When the reaction Ge2H6(g) → Ge2H5* + H* (dissociative adsorption; Ge2H5 goes to the Ge atom and H to the Si atom) at the two atoms of one dimer (bare Si and bare Ge) on otherwise H-covered Si(001)-2×1 (2.36 nm² cell) is calculated with r2SCAN+rVV10, the length of the new Ge-Ge bond in the product is 2.43 Å and the length of the new H-Si bond in the product is 1.49 Å.